First-principles data

PBE gives a neutral tin vacancy defect (site 1 of 3) in ordered Si0.5Sn0.5 (Imm2) (30-atom cell, Si-rich) (remark: doubtful: it includes the strain energy of another functional's geometry) a defect formation energy of 0.93 eV.
PBEsol predicts that a (010)-oriented FeNiB2 surface (Pmn21) (10.2 Å film) (remark: doubtful) has a work function of 4.52 eV.
PET-OMAD-S (machine-learned potential) predicts that a (110)-oriented ordered Ta0.5Nb0.5P surface (Pmm2) (10.5 Å film) has a surface energy of 2.48 J/m^2.
PET-OMat-S (machine-learned potential) gives InAl2P3 (P3m1) a formation energy per atom of -0.47 eV atom⁻¹.